Calculated properties

Q: What does r2SCAN give for VMoRu (#129)?
A: The mean Bader charge (V) is 0.97 e, the mean Bader charge (Mo) is -0.20 e and the mean Bader charge (Ru) is -0.76 e.

Q: What does r2SCAN give for Pd5SnBi (#123)?
A: The nearest neighbours (Pd–Bi) is 2.78 Å, the nearest neighbours (Pd–Pd) is 2.82 Å and the nearest neighbours (Pd–Sn) is 2.82 Å.